MoOCl$_3$* dissociation to MoCl$_3$* + O* on O/Mo(110) with an initial coverage of 10.7 O atoms/nm², 1.12 nm² cell by rev-vdW-DF2 (remark: this method missed its lab check on clean surfaces' barriers; the layer has a lower arrangement that the search missed; the barrier may be far too high, as the path may not begin at the reactant's lowest pose; the layer rearranges into a higher form than its reference, and a lower one may exist; only an estimate, as no saddle converged) → transition-state energy referenced to the vapor-phase reactant -1.43 eV, transition-state energy relative to that on the clean surface, both referenced to the gas phase 3.37 eV
Zn(C$_2$H$_5$)$_2$* → Zn(C$_2$H$_5$)* + C$_2$H$_5$* on Ru(0001) precovered with 9.8 O atoms/nm², 1.02 nm² cell by rev-vdW-DF2 (remark: this method missed its lab check on clean surfaces' barriers; any barrier to entering the layer is left out) → transition-state energy referenced to the vapor-phase reactant -1.16 eV
surface reaction Ir(CH$_2$CHCH$_2$)$_3$_ads → Ir(CH$_2$CHCH$_2$)$_2$(CH$_2$CHCH)_ads + H_ads on Ir(111) with 1.9 × 10¹⁴ cm⁻² of preadsorbed CH$_2$CHCH$_2$, 1.61 nm² cell by optB88-vdW//rev-vdW-DF2 (remark: the same calculation in rev-vdW-DF2 missed its lab check on clean surfaces' barriers; any barrier to entering the layer is left out) → transition-state energy referenced to the vapor-phase reactant -0.38 eV
reaction AlH$_3$(N(CH$_3$)$_3$)* → AlH$_2$(N(CH$_3$)$_3$)* + H* on a rhodium (111) surface precovered with 6.0 Cl nm⁻², 1.01 nm² cell by RPBE//rev-vdW-DF2 (remark: the saddle has no imaginary mode on a rigid slab; the saddle is mainly another motion than the bond's breaking) → transition-state energy referenced to the vapor-phase reactant -2.05 eV, transition-state energy relative to that on the clean surface, both referenced to the gas phase 0.73 eV